Crystal, Symmetry, System, Functional, "Q_Bader(Ce), q = +1 [e]", "Q_Bader(Ce), q = 0 [e]"
ordered In₀.₁₂₅Al₀.₈₇₅N, Cm, "Ce(In), ordered alloy", DFT (r2SCAN), 2.02, 1.77